Calculated properties

MnGeP2 (space group I-42d) by r2SCAN => calculated density 3.82 g/cc, decomposition energy (negative if stable) 57 meV per atom, atomisation energy per atom 3.74 eV/atom